Simulation summary

According to DFT (r2SCAN), Zr3As2P (P-3m1) has a free-carrier plasma frequency of 4.88 eV, an rms electron group velocity at E_F of 6.01 ×10⁵ m/s, a ρλ of 13.2 ×10⁻¹⁶ Ω m², a lowest Drude plasma frequency of 4.49 eV, an ω_p,max of 5.07 eV and a ρλ product along the best axis of 12.4 ×10⁻¹⁶ Ω m².
According to DFT (r2SCAN), AuAgPd2 (R3m) has a free-carrier plasma frequency of 5.47 eV, an rms electron group velocity at E_F of 5.26 ×10⁵ m/s, a ρλ of 9.84 ×10⁻¹⁶ Ω m², a lowest Drude plasma frequency of 4.62 eV, an ω_p,max of 5.85 eV and a ρλ product along the best axis of 8.01 ×10⁻¹⁶ Ω m².